[a search for hops corrected in HSE06 (with a learned potential, which alone relaxed some or all structures)] AlCrO3 (R-3, No. 148): migration barrier for interstitial Cu along the easiest path, by HSE06 = 2.92 eV
[HSE06 (on a learned potential's structures, which DFT didn't relax again where its forces were small, with any size correction from that potential's own relaxations, and in HSE06's lattice)] Y3BO6 (Pnma), ion: Cu, by: interstitial, directions: 1: migration barrier for interstitial Cu along the easiest path, by HSE06 = 1.78 eV